DFT (r2SCAN) gives magnesium manganese mercury telluride (MgMn₃Hg₂Te₆) (space group C2) a volume of 33.4 Å³/atom.

DFT (PBEsol) predicts that the Ta-Ni-Al-Ga compound TaNi₃AlGa (space group Pmma) has a volume of 12.4 Å³/atom.